With r2SCAN meta-GGA, we obtain for a dilute Hf solute on La's site in LaB2C2 (P4/mbm) a ΔH_sol at saturation of 3.16 eV and a solute misfit volume of -9.1 Å³ per solute atom.

Calculations on a dilute Zn solute in Hf3Ge2 (P4/mbm) with r2SCAN meta-GGA (remark: it replaces Ge) yield a ΔH_sol at saturation of 0.41 eV and a solute misfit volume of 0.2 Å³ per solute atom.

Calculations on a dilute P solute in C14 Laves phase Mg2Cu3Si with r2SCAN meta-GGA (remark: it replaces Si) yield a ΔH_sol at saturation of 0.65 eV and a solute misfit volume of -1.0 Å³ per solute atom.

Calculations on a dilute Si solute in Ni3In (P63/mmc) with r2SCAN meta-GGA (remark: it replaces In) yield a ΔH_sol at saturation of 0.35 eV and a solute misfit volume of -8.9 Å³ per solute atom.

With r2SCAN meta-GGA, we obtain for a dilute Cu solute in NbAs (I41md) (remark: it replaces Nb) a ΔH_sol at saturation of 2.15 eV and a solute misfit volume of 0.1 Å³ per solute atom.

Calculations on a dilute Al solute in HfMnSb2 (P-3m1) with r2SCAN meta-GGA (remark: it replaces Mn) yield a ΔH_sol at saturation of 0.54 eV and a solute misfit volume of -0.5 Å³ per solute atom.

With r2SCAN meta-GGA, we obtain for a dilute As solute in WC-type MoP (remark: it replaces P) a ΔH_sol at saturation of 0.20 eV and a solute misfit volume of 3.5 Å³ per solute atom.

With r2SCAN meta-GGA, we obtain for a dilute Zn solute in Ti2AlN (P63/mmc) (remark: it replaces Al) a ΔH_sol at saturation of 0.13 eV and a solute misfit volume of -0.1 Å³ per solute atom.

With r2SCAN meta-GGA, we obtain for a dilute Cu solute in Co7NiSi16 (Fm-3m) (remark: it replaces Ni) a ΔH_sol at saturation of 0.00 eV and a solute misfit volume of 2.5 Å³ per solute atom.

With r2SCAN meta-GGA, we obtain for a dilute Mo solute in rock-salt MnN (Fm-3m) (remark: it replaces Mn) a ΔH_sol at saturation of 1.29 eV, a solute misfit volume of 2.7 Å³ per solute atom and a magnetic moment of the solute atom of 0.7 Bohr magnetons.

Calculations on a dilute Si solute in InBi (P4/nmm) with r2SCAN+rVV10 (remark: it replaces In) yield a ΔH_sol at saturation of 1.00 eV and a solute misfit volume of -2.4 Å³ per solute atom.

Calculations on a dilute Al solute in Ti6C2O (P42/mnm) with r2SCAN meta-GGA (remark: it replaces Ti) yield a ΔH_sol at saturation of 2.35 eV and a solute misfit volume of -1.1 Å³ per solute atom.

Calculations on a dilute Zr solute in Y5In2Bi2 (Cmce) with r2SCAN+rVV10 (remark: it replaces Y) yield a ΔH_sol at saturation of 0.26 eV, a solute misfit volume of -10.3 Å³ per solute atom and a magnetic moment of the solute atom of 1.0 Bohr magnetons.

With r2SCAN meta-GGA, we obtain for dilute B replacing Si in Zr6Co16Si7 (Fm-3m) a ΔH_sol at saturation of 1.27 eV and a solute misfit volume of -6.0 Å³ per solute atom.

Calculations on a dilute In solute in MoN (P63/mmc) with r2SCAN meta-GGA (remark: it replaces Mo) yield a ΔH_sol at saturation of 2.95 eV and a solute misfit volume of 6.3 Å³ per solute atom.

With r2SCAN meta-GGA, we obtain for a dilute Bi solute in Mn23C6 (Fm-3m) (remark: it replaces Mn) a ΔH_sol at saturation of 2.27 eV and a solute misfit volume of 10.3 Å³ per solute atom.

Calculations on a dilute Si solute in BaNb7O9 (P4/mmm) with r2SCAN meta-GGA (remark: it replaces Nb) yield a ΔH_sol at saturation of 3.95 eV and a solute misfit volume of -1.6 Å³ per solute atom.

With r2SCAN+rVV10, we obtain for a dilute Sn solute in laitakarite (Bi4Se3) (R-3m) (remark: it replaces Bi) a ΔH_sol at saturation of 0.11 eV and a solute misfit volume of -4.9 Å³ per solute atom.

Calculations on a dilute Sn solute in rocksalt HfN (Fm-3m) with r2SCAN meta-GGA (remark: it replaces Hf) yield a ΔH_sol at saturation of 5.28 eV and a solute misfit volume of 3.6 Å³ per solute atom.

Calculations on a dilute Cu solute in delta-Sb2Te with r2SCAN+rVV10 (remark: it replaces Sb) yield a ΔH_sol at saturation of 0.07 eV and a solute misfit volume of -13.7 Å³ per solute atom.

With r2SCAN meta-GGA, we obtain for a dilute Si solute in Ti4BN2 (Cmcm) (remark: it replaces B) a ΔH_sol at saturation of 0.63 eV and a solute misfit volume of 7.6 Å³ per solute atom.

Calculations on a dilute Ti solute in La3Ni13B2 (P6/mmm) with r2SCAN meta-GGA (remark: it replaces La) yield a ΔH_sol at saturation of 1.07 eV and a solute misfit volume of -11.3 Å³ per solute atom.

Calculations on a dilute Te solute in L12 Mn3Ge (Pm-3m) with r2SCAN meta-GGA (remark: it replaces Ge) yield a ΔH_sol at saturation of 1.57 eV and a solute misfit volume of 11.5 Å³ per solute atom.

With r2SCAN meta-GGA, we obtain for a dilute Sr solute in YAg2Si2 (I4/mmm) (remark: it replaces Y) a ΔH_sol at saturation of 0.13 eV and a solute misfit volume of 7.9 Å³ per solute atom.